First-principles data

Within hybrid DFT (HSE06), C on O's site in alpha-Al2O3 (space group R-3c) (charge +1, spin 1/2, about C1 symmetry, nucleus: Al with 5 O at 1.81 to 2.06 Å, 2.41 Å from the atom with the most spin) (remark: this charge is never the stable one; the isotropic part lacks core polarization) is found to have an aluminum-27 A-tensor principal value closest to zero of 4.88 MHz, a ²⁷Al principal hyperfine constant Aii (middle in magnitude) of 4.99 MHz and an aluminum-27 A-tensor principal value with the largest magnitude of 20.4 MHz.
Within hybrid DFT (HSE06), Cl on N's site in wurtzite AlN (space group P63mc) (charge -1, spin 1/2, about Cs symmetry, nucleus: Al with 4 N at 1.87 to 1.90 Å, 5.22 Å from the atom with the most spin, mean of 2 alike) (remark: the isotropic part lacks core polarization) is found to have an aluminum-27 A-tensor principal value closest to zero of 10.6 MHz, a ²⁷Al principal hyperfine constant Aii (middle in magnitude) of 10.7 MHz and an aluminum-27 A-tensor principal value with the largest magnitude of 12.1 MHz.